First-principles data

We ran HSEsol on a neutral interstitial boron atom (B_i) in SrGa6 (P4/mmm) (calculated in a cell of 28 atoms) and found that its D(E) averaged from about 0.4 eV below to about 0.4 eV above E_F is 0.257 states/eV per atom. When AuAg2In2 (Fmm2) is calculated with vdW-DF3-opt2, the D(E) averaged from about 0.4 eV below to about 0.4 eV above E_F is 0.300 states/eV per atom. When a neutral silver vacancy (V_Ag) in Mg2AgGeTe4 (I-42m) (calculated in a cell of 32 atoms) is calculated with r2SCAN+D3(BJ), the D(E) averaged from about 0.4 eV below to about 0.4 eV above E_F is 0.253 states/eV per atom. We ran rMS-RPBEl on ordered BaInAs0.5P0.5 (Pmn21) and found that its D(E) averaged from about 0.4 eV below to about 0.4 eV above E_F is 0.192 states/eV per atom. When Sc2FeAl4Si2 (I4/mmm) is calculated with LDA, the D(E) averaged from about 0.4 eV below to about 0.4 eV above E_F is 0.435 states/eV per atom. When A15 Cr3Rh (Pm-3n) is calculated with r²SCAN, the D(E) averaged from about 0.4 eV below to about 0.4 eV above E_F is 1.391 states/eV per atom. When WHfS4 (C2/m) is calculated with r2SCAN+rVV10, the D(E) averaged from about 0.4 eV below to about 0.4 eV above E_F is 0.479 states/eV per atom, the shear modulus (VRH average) is 31.80 GPa, the E_VRH is 77.08 GPa and the ν_H is 0.212. We ran GGA-PBEsol on Mg5Ga4Al4 (P-1) and found that its D(E) averaged from about 0.4 eV below to about 0.4 eV above E_F is 0.391 states/eV per atom. We ran AM05 on zirconium substituting for scandium (Zr_Sc) in LaScTiIr2 (I-4m2) (1 of 5 replaced) (remark: doubtful: the average over energy may be far from the value at the Fermi level itself, and can even change the other way) and found that its D(E) averaged from about 0.4 eV below to about 0.4 eV above E_F is 0.914 states/eV per atom. When ordered Mg0.25Cd0.25Hg0.5Te (P4mm) is calculated with HSE, the D(E) averaged from about 0.4 eV below to about 0.4 eV above E_F is 0.374 states/eV per atom. We ran r²SCAN on a neutral copper vacancy (V_Cu) in AuCu4 (C2/m) (calculated in a cell of 30 atoms) and found that its D(E) averaged from about 0.4 eV below to about 0.4 eV above E_F is 0.282 states/eV per atom. When a neutral gallium vacancy (Vac_Ga) in VMnGa (I4mm) (calculated in a cell of 27 atoms) is calculated with HISS, the D(E) averaged from about 0.4 eV below to about 0.4 eV above E_F is 0.426 states/eV per atom. We ran BEEF-vdW on a neutral aluminum vacancy (V_Al) (site 1 of 5) in Ru2Co2PtAl5 (P4mm) (calculated in a cell of 40 atoms) and found that its D(E) averaged from about 0.4 eV below to about 0.4 eV above E_F is 0.538 states/eV per atom and its maximum local spin moment is 0.001 μB. We ran HSE on lead substituting for indium (Pb_In) (12-fold site) in ScPdIn2 (C2/m) (1 of 16 replaced) and found that its D(E) averaged from about 0.4 eV below to about 0.4 eV above E_F is 0.455 states/eV per atom. When a neutral antimony-on-palladium antisite (Sb_Pd) (next to 3 Mg, 7 Pd and 2 Sb) in MgPd4Sb (C2/m) (calculated in a cell of 36 atoms) is calculated with r²SCAN, the D(E) averaged from about 0.4 eV below to about 0.4 eV above E_F is 0.360 states/eV per atom. When a neutral sulfur-on-antimony antisite (S_Sb) in La3Sb2S (P-3m1) (calculated in a cell of 24 atoms) is calculated with SCAN, the D(E) averaged from about 0.4 eV below to about 0.4 eV above E_F is 0.369 states/eV per atom.